Q: What does r²SCAN give for Be on In's site at the P core of the perfect 60° dislocation in InP [F-43m] (Burgers vector 1/2⟨110⟩, line along ⟨110⟩, glide plane (111), core structure: glide set, with a 5/7 ring and a single period, one defect per 16.7 Å of line)?
A: The distance from Be to its nearest atom (in the bulk, charge -1) is 2.26 Å and the Löwdin charge of Be (in the bulk, charge -1) is 1.37 e.

Task: estimate the HSE06-D3(BJ)//r²SCAN+rVV10 with a ωB97M-V cluster correction result for the etch step (*N)2(*NH)Si(OH) + HF(g) + H2O(g) → (*N)(*NH)SiF(OH) + *NH + H2O(g) (HF breaking the Si-N back bond (to *N), with H2O as the proton's relay) on β-Si3N4(0001) with 6.0 OH and 6.0 NH per nm² (1.50 nm² cell) (remark: not checked against measurements; a better way to the gas may need less; the surface is metastable, as it has a lower form).
Answer: desorption energy of the gaseous product 0.50 eV

Task: estimate the LAK with a full core hole on r²SCAN geometries result for an O atom (of a hydroxyl; neighbours Zn at 1.97 Å (which has 4 O), Zn at 2.08 Å (5 O), Zn at 2.21 Å (5 O); H at 0.976 Å; 0.98 Å from the defect) at interstitial H (charge +1; as a hydroxyl; nearest metals Zn at 2.4 Å, Zn at 2.5 Å, Zn at 2.5 Å, Zn at 2.7 Å and In at 3.2 Å) in amorphous In-Ga-Zn oxide (In:Ga:Zn = 1:1:4) (1 eV broadening, energy scale calibrated to ZnO's measured peak) (remark: such values missed their lab check; a learned potential made the glass).
Answer: onset of the O K-edge absorption (where the cross-section reaches 0.25 Mb) 533.53 eV, centroid of the O K-edge absorption (over 528 to 548 eV) 539.06 eV, peak energy of the O K-edge absorption (1st of 2 peaks) 536.4 eV and peak energy of the O K-edge absorption (2nd of 2 peaks) 540.3 eV

Task: estimate the PBEsol ΔSCF on r²SCAN+rVV10 geometries result for an N atom (in C2H6N; bonded to 2 C, and to Al of the surface) of reacted Ta(NMe2)5 (split into C8H24N4Ta (on Al and O) and C2H6N (on Al)) on bare α-Al2O3 (0001) substrate (coverage 0.73 per nm²) (remark: not checked against measurements; other products may be lower).
Answer: core-level N 1s binding-energy shift (relative to N bonded to 2 C and Ta in gaseous Ta(NMe2)5, a mean over 5 such atoms) -0.83 eV

Task: estimate the HSE result for an Ir(Sn) center in tetragonal rutile stannic oxide (charge +1, spin 1, about D2h symmetry, nucleus: Sn with 6 O at 2.05 to 2.15 Å, 3.73 Å from the atom with the most spin, mean of 4 alike) (remark: the isotropic part lacks core polarization).
Answer: principal ¹¹⁹Sn hyperfine value (smallest in size) 1.42 MHz, principal ¹¹⁹Sn hyperfine value (middle in size) 6.88 MHz and principal ¹¹⁹Sn hyperfine value (largest in size) 7.04 MHz

Task: estimate the r²SCAN+rVV10 result for an S vacancy with added H near the interface of amorphous HfO2 on monolayer MoS2 (1.5 Å into the monolayer MoS2 from interface 1) (remark: one site in one model; the passivant doesn't stay bonded at the defect; its depth differs with its charge; not checked against measurements).
Answer: binding energy (positive if bound) relative to interstitial H 0.2 Å into the amorphous HfO2 (Fermi level at the VBM of monolayer MoS2) 0.03 eV and binding energy (positive if bound) relative to interstitial H 0.2 Å into the amorphous HfO2 (Fermi level at mid-gap of monolayer MoS2) 0.03 eV

Task: estimate the r²SCAN+rVV10//rev-vdW-DF2 result for SiH4* dissociation to SiH3* + H* on the (112) face of Si-terminated tetragonal MoSi2 carrying 1.8 C6H6 per nm² (1.65 nm² cell) (remark: the same calculation in rev-vdW-DF2 missed its lab check on clean surfaces' barriers; an adsorbed state may be short-lived).
Answer: reverse activation barrier from the separately adsorbed products 1.22 eV

Q: What does HSE give for a F(O)-N(O) pair in zircon-type hafnium orthosilicate (charge +1, spin 1/2, about Cs symmetry, nucleus: Hf with 6 O at 2.03 to 2.23 Å, 1 N at 2.28 Å and 1 F at 2.31 Å, 2.28 Å from the atom with the most spin) (remark: the isotropic part lacks core polarization)?
A: The principal ¹⁷⁷Hf hyperfine value (smallest in size) is -15.6 MHz, the principal ¹⁷⁷Hf hyperfine value (middle in size) is -16.0 MHz and the principal ¹⁷⁷Hf hyperfine value (largest in size) is -18.0 MHz.

Task: estimate the r²SCAN result for Ti diffusion along the Σ11 (113)[1-10] symmetric tilt grain boundary in fcc Ir (remark: this method missed its lab check).
Answer: energy of the substitutional Ti above the most stable state of Ti there 0.00 eV and energy of the pair of substitutional Ti and a vacancy on Ir sites above the most stable state of Ti there 1.26 eV

Q: What does HSE06 on r²SCAN geometries give for an In atom (bonded to 6 O at 2.05 to 2.40 Å) in amorphous In-Ga-Zn-O (In:Ga:Zn = 10:1:1) (defect-free, quenched sample 7) (remark: such values missed their lab check, which had only other elements; a learned potential made the glass)?
A: The quadrupole coupling C_Q of ¹¹⁵In is -394 MHz.

Task: estimate the BEEF-vdW on rev-vdW-DF2 geometries result for an ordered monolayer of the silanetriol C12H28O3Si (O-H* + R-Si(OH)3 → O-Si(OH)2R* + H2O, R = dodecyl) on hydroxylated (-111) surface of monoclinic ZrO2, with 4.5 bridging OH per square nanometre (4.51 molecules per nm², 2 per cell) (remark: this kind of calculation missed its lab check; such changes were mostly too negative; the silanes aren't cross-linked; includes a rearrangement of the surface).
Answer: change in work function on coating (the step in the vacuum level, with no band bending) 0.79 eV

Q: What does r²SCAN give for a C(O)-P(Si) pair in alpha-quartz silicon dioxide [P3_221] (net spin 1 μB at charge 0 and 0 μB at charge -1) (remark: from an extrapolated curve; such barriers missed their lab check, and real ones can be far lower)?
A: The classical capture barrier from the configuration-coordinate curves (hole capture at charge -1) is 2.05 eV.

Task: estimate the PBEsol on rescaled r²SCAN geometries result for H hopping between interstitial positions in NiSi2 (nickel disilicide) [Fm-3m] (remark: not checked against measurements; reaching this path from the most stable site may cost more).
Answer: migration barrier for diffusion in three dimensions (without zero-point energy) 0.37 eV and migration barrier for diffusion in three dimensions (with zero-point energy from r2SCAN) 0.37 eV

Q: What does r²SCAN-D4/SMD//B3LYP-D4 give for GaN etching in water (cluster Ga(OH)2(H2O)-NHGa(OH)2(H2O), Ga-N bond broken by 2 HF) (3 further explicit waters, etchant at 1 mol/L, its parts already together, a path on which the metal first binds the new group) (remark: this method missed its lab check; includes the metal's uptake of water; the metal may hold too few waters; forms with a further bridge, which can be much lower, were left out)?
A: The Gibbs energy of the first intermediate relative to the separated reactants (with the bond whole and a new group other than water on the metal, 25 °C) is -49.9 kJ/mol and the Gibbs energy of the second transition state relative to the separated reactants (Ga-F forms, 25 °C) is -26.6 kJ/mol.

Task: estimate the HSE06 on r²SCAN geometries result for a Zn atom (bonded to 4 O; 3.16 Å from the defect) at an O vacancy with one H 3.0 Å away (charge -1; as H on metal; the missing O was bonded to 1 In and 3 Zn; the metals nearest to the vacant site are Zn at 1.4 Å, Zn at 1.5 Å, In at 2.1 Å, Zn at 2.5 Å and Zn at 3.2 Å) in amorphous In-Zn mixed oxide with a molar In-to-Zn ratio of 1:3 (remark: such values missed their lab check; a learned potential made the glass; it may ionize in a larger cell; metals trap two of the electrons, and in HSE06 such forms are almost never as stable as charge +1).
Answer: quadrupole coupling C_Q of ⁶⁷Zn 23.8 MHz

Q: What does PBEsol ΔSCF on r²SCAN geometries give for a B(Al)-Ge(Al) pair in w-aluminum nitride (charge +1, atom: Ge with 4 N at 1.86 to 1.91 Å, part of the defect) (remark: such values missed their lab check)?
A: The core-level Ge 2p binding-energy shift (relative to Ge on Al's site at charge +1) is -0.05 eV.

Q: What does r²SCAN+rVV10 give for the band of the antisymmetric Al-C stretch of CH3 bonded to Al (mixed with the skeletal bend at Al bonded to two C and two O; one mode per cell) at the reacting site before the step O-H* + O-AlMe2* → (O)2AlMe* + CH4 (earlier: AlMe3 monomer binds at O-H and loses Me as CH4) on a-InGaZnO4 surface at a coverage of 6.9 OH/nm² (1.2 nm² cell) (remark: one small patch, and a learned potential made the glass; noisy force constants)?
A: The Cartesian force constant between the bond's two atoms (along the bond) is 11.5 eV/Å² and the share of the named motion in the band is 60 %.

Q: What does r²SCAN give for an Ar(i) center in ScAl7N8 [Cm] (an ordered alloy) (remark: the guest may have taken a host atom's site)?
A: The distance from the Ar atom to its nearest neighbour, Al (charge +3) is 2.39 Å and the distance from the Ar atom to its nearest neighbour, Al (charge +2) is 2.39 Å.

Task: estimate the HSE result for a La(Hf)-Si(Hf) pair in baddeleyite-type hafnia (charge 0, spin 1/2, about C1 symmetry, nucleus: O with 1 Si at 1.74 Å, 1 Hf at 2.26 Å and 1 La at 2.60 Å, 2.1 Å from the atom with the most spin) (remark: a lower, rearranged state exists).
Answer: net p spin on the atom (in its PAW sphere) 0.359 electrons

Q: What does GGA-PBEsol give for Ni in fcc Rh (at the Σ3 (112)[1-10] STGB) (substituting for Rh, 5.65 solute atoms per nm²) (remark: the functionals differ on the solute's moment)?
A: The magnetic moment of the Ni solute is 0.00 μB.

Task: estimate the PBEsol (partly with r²SCAN force constants) + T-matrix and Boltzmann transport result for a Ge(Te) center in zinc-blende ZnTe (charge -2, no free-carrier scattering, 1e20 defects/cm³) (remark: the same calculation in r2SCAN missed its lab check on dopants that give free carriers; the defect's scattering is probably a little low; the change in the bonds probably reaches beyond the atoms calculated).
Answer: mean phonon-defect scattering rate from the force-constant change alone (0.5 THz) 0.038 ns⁻¹, mean phonon-defect scattering rate from the force-constant change alone (1 THz) 2.9 ns⁻¹, mean phonon-defect scattering rate from the force-constant change alone (1.5 THz) 62 ns⁻¹ and mean phonon-defect scattering rate from the force-constant change alone (2 THz) 43 ns⁻¹

Task: estimate the r²SCAN result for an O atom (bonded to 1 Ga and 2 Zn; to 2 Ga and 2 Zn without the defect; 2.74 Å from the defect) at an O vacancy holding one H (charge -1; as H on metal; the missing O was bonded to 1 In, 2 Ga and 1 Zn; nearest metals Ga at 1.6 Å, Ga at 1.6 Å, Zn at 2.1 Å, In at 2.1 Å and In at 3.7 Å) in amorphous In-Ga-Zn oxide (In:Ga:Zn = 2:1:1) (remark: not checked against measurements; a learned potential made the glass; it may ionize in a larger cell; metals trap two of the electrons, and in HSE06 such forms are almost never as stable as charge +1; without the cell's charged background, about 0.2 eV higher per unit of positive charge; with the core hole its sign may differ).
Answer: initial-state O 1s binding-energy shift (relative to its element's mean in the defect-free film) -0.05 eV and initial-state O 1s binding-energy shift (relative to the same atom without the defect) -0.36 eV

Q: What does r²SCAN give for a P(Si)-N(i) pair in 4H-silicon carbide [P6_3mc] (4H polytype, charge +1, C1 symmetry, local vibrational mode: the 3rd highest of 4) (remark: may lie within the host's longitudinal optical band)?
A: The share of the mode's kinetic energy (on the defect's N) is 0.72, the share of the mode's kinetic energy (on a Si 1.70 Å from the defect's N) is 0.12, the share of the mode's kinetic energy (on a Si 1.72 Å from the defect's N) is 0.07 and the angle of the motion from the c axis (for the defect's N) is 35 degrees.

Q: What does LDA give for oxygen-deficient ferroelectric o-phase Hf0.75Zr0.25O2 (Pca2_1), uncompensated, O-site vacancy fraction 6.25% (stress-free, one quasi-random Hf24Zr8O60 cell, uniform polarization reversal with oxygen crossing the cation planes, through Pbcm) (remark: the same calculation in r2SCAN+rVV10 missed its lab check; real films switch at far lower fields)?
A: The intrinsic coercive field from the path's steepest slope (forward) is 13.5 MV/cm and the intrinsic coercive field from the path's steepest slope (backward) is 12.4 MV/cm.

Q: What does r²SCAN ΔSCF on r²SCAN+rVV10 geometries give for a Si atom (in C3H9Si; bonded to 3 C, and to C of the surface) of the adsorbed product of the step C-H* + SiMe3(NMe2) → C-SiMe3* + HNMe2 on diamond(111), with one H on each top C atom (coverage 1.14 per nm²) (remark: not checked against measurements; the product may have lower forms)?
A: The core-level Si 2p3/2 binding-energy shift (relative to Si bonded to N and 3 C in gaseous SiMe3(NMe2)) is -1.38 eV, the initial-state part of the Si 2p3/2 shift (relative to Si bonded to N and 3 C in gaseous SiMe3(NMe2)) is 0.26 eV and the final-state (screening) part of the Si 2p3/2 shift (relative to Si bonded to N and 3 C in gaseous SiMe3(NMe2)) is -1.64 eV.

Task: estimate the transition-state theory on r²SCAN+rVV10 result for one HF molecule in As2Se3 (amorphous) (at one cell's bottleneck, centred 2.54 Å from the nearest atom of the undisturbed glass, closest contact H to Se 2.44 Å) (remark: not checked against measurements; a learned potential made the glass; may hold only below about 10^3 Pa; uncertain by an order of magnitude or more; a real film may be far more permeable).
Answer: log10 of the permeability in mol/(m s Pa) (that cell's, dilute gas, 25 °C) -15.2

Q: What does r²SCAN+rVV10 give for MoCl5 on the Ti-ended clean TiN(111) slab (coverage 1.08 per nm², intact) (remark: may include a change of the slab's magnetic state; the slab's magnetism is unchecked; the slab's magnetism is probably much exaggerated; at best metastable, as a reacted form is lower in r2SCAN+rVV10)?
A: The deformation energy of the surface is 0.27 eV, the deformation energy of the adsorbate is 2.36 eV, the interaction energy of the deformed adsorbate and surface is -11.77 eV, the nonlocal dispersion term of the adsorption energy is -0.80 eV, the zero-point energy change on adsorption is 0.02 eV and the highest harmonic wavenumber of the adsorbate is 356 cm-1.

Q: What does HSE06//r²SCAN+rVV10 give for NH2/H-terminated GaN(10-10) (NH2 on every top Ga, H on every top N) with 2.0 NH2 nm⁻² exchanged for F (0.99 nm² cell)?
A: The shift of the vacuum level from the unmodified surface (against the potential deep in the slab) is 0.65 eV.

Q: What does optB88-vdW//rev-vdW-DF2 give for Ru(cod)(CO)3 adsorbed on Ru(0001) precovered with 7.5 CO per nm² (1.59 nm² cell, cod: 1,5-cyclooctadiene) (remark: the same calculation in rev-vdW-DF2 missed its lab check on clean surfaces; a ligand is bound by another atom than usual)?
A: The adsorption energy (negative if bound) is -3.28 eV and the change in adsorption energy from the clean surface (positive if weaker) is 0.66 eV.

Task: estimate the r²SCAN result for PtSi (platinum silicide) [Pnma] (MnP-type structure, axes b < a < c, in shear on (101) along [010], other stresses relaxed) (remark: this method missed its lab check; in r2SCAN the structure is unstable, or nearly so, even before it's strained; earlier instabilities weren't tested).
Answer: ideal shear strength (first peak of the true stress) 6.51 GPa

Task: estimate the TASK result for an extra hydrogen atom in an interstitial position near the boundary between HfO2/SiO2 and the (001) face of Si0.75Ge0.25 strained to match silicon (1.4 Å into the amorphous SiO2 from interface 4, the lower (001) face of Si0.75Ge0.25 against SiO2, bonded to 1 Si at charge +1, bonded to 1 Si at charge -1) (remark: one site in one model; shallow levels aren't counted; its rebonding leaves an atom further out short of a bond).
Answer: stable charge with the Fermi level at the VBM of Si0.75Ge0.25 0.00 e and stable charge with the Fermi level at the CBM of Si0.75Ge0.25 -1 e

Q: What does r²SCAN+rVV10 give for a surface O atom (bonded to Ge, and to Al of the adsorbate; level with the adsorbate-free surface's top heavy atom) beside the adsorbed product of the step O-H* + AlMe3 → O-AlMe2* + CH4 on Ge(100)-(2×1), with one OH and one H on each dimer, and every OH on the same side of the row (coverage 0.78 per nm²) (remark: the product may have lower forms)?
A: The bond length O-Ge is 1.74 Å and the bond length O-Al (to the adsorbate) is 1.76 Å.